Calculations on K2AmF6 in Immm with r2SCAN shifted to the HSE06 gap yield a refractive index at 589 nm for light polarized along a of 1.48, a refractive index along the b axis at 589 nm of 1.52 and a nc(589 nm) of 1.54.
With r2SCAN, we obtain for YNi2B2C in I4/mmm an EFG Vzz (B) of -1.25 ×10²¹ V/m², an asymmetry parameter of the electric field gradient at B of 0.00, an absolute value of the nuclear quadrupole coupling constant of boron of 1.23 MHz, a max. NQR freq. (B) of 0.614 MHz, an EFG Vzz (C) of -1.71 ×10²¹ V/m² and an asymmetry parameter of the electric field gradient at C of 0.00.
With r2SCAN+rVV10, we obtain for Cs3Ho2TmTe6 in C2/m an electron band mass of 0.44 m₀.
With r2SCAN, we obtain for Ca2YSn9 in P4/mmm a ⟨V_Bader⟩(Ca) of 14.3 Å^3, a ⟨V_Bader⟩(Y) of 17.3 Å^3 and a ⟨V_Bader⟩(Sn) of 29.9 Å^3.